First-principles data

We ran r2SCAN+rVV10 on a film of hexagonal Re(10-11) on orthorhombic TiP2S6(100) (remark: this method failed a lab check: work of separation) and found that its interfacial work of separation is 3.53 J/m2.

When Bi(0001)/BaO-terminated BaTiO3(001) is calculated with r2SCAN+rVV10 (remark: this method failed a lab check: a work of adhesion's change between two substrates), the interfacial work of separation is 0.37 J/m2, the adhesion energy Wad (capped at twice the metal's surface energy) is 0.37 J/m2 and the θc is 79 degrees.